crystal; symmetry; theory; ΔE_f [eV atom⁻¹]
monoclinic WTl2O6; P21/c, No. 14; r2SCAN meta-GGA; -1.44
monoclinic NiLa2Si; P21/m, No. 11; r2SCAN meta-GGA; -0.58
rhombohedral Ba6BiAlB6O18; R-3, No. 148; r2SCAN+rVV10; -2.89
orthorhombic SnCd8Si3O16; C222, No. 21; HSE06 hybrid DFT; -1.72
ilmenite-type zinc metagermanate; R-3, No. 148; r2SCAN meta-GGA; -1.76
orthorhombic PaPrO4; Pbcm, No. 57; r2SCAN meta-GGA; -3.76
ScRh3Ge2; P-3m1; r2SCAN meta-GGA; -0.77
rhombohedral Nb4SiS8F3; R3m, No. 160; vdW-DF3-opt2; -1.59
Mg2C; Fm-3m; r2SCAN meta-GGA; 0.16
Co19Ir5; R-3m; r2SCAN meta-GGA; 0.06
Cr2Pt2N; P63/mmc; DFT (PBEsol); -0.44
monoclinic Y5RbTe14; P21/m, No. 11; r2SCAN+rVV10; -1.18